First-principles data

DD-PBE0 on HSE06 geometries predicts that Fe on Si's site in 3C-SiC (F-43m) (3C polytype, charge +2, spin 1, about Td symmetry, nucleus: Fe with 4 C at 1.91 Å, part of the defect and with the most spin) (remark: may be spin-contaminated) has a net spin on the atom (in its Voronoi cell) of 2.450 electrons.
r²SCAN on HSE06 geometries predicts that the Sn-N pair (Sn_Hf–N_O) in monoclinic HfO2 (charge +2, spin 1/2, on the O site with 3 Hf at a mean 2.08 Å, about C1 symmetry, nucleus: Hf with 6 O at 2.05 to 2.23 Å and 1 N at 2.24 Å, 2.24 Å from the atom with the most spin) has a net spin on the atom (in its Voronoi cell) of -0.006 electrons.